First-principles data

According to PBE0-D3(BJ)//ωB97X-D3(BJ), the gas-phase dissociative electron attachment e⁻ + Ge(OH) → Ge + OH⁻ (remark: not checked against measurements; an atom's spin-orbit lowering may be too small) has a thermochemical threshold energy at 0 K of 2.56 eV.